Calculated properties

Ti2TaNbGe4As4 (I4mm)
functional: r2SCAN
mean atomic volume: 17 Å3/atom

In$_{5}$NP$_{2}$As$_{2}$ (R3m), at a pressure of 1 GPa
functional: GFN1-xTB (tight binding)
mean atomic volume: 25 Å3/atom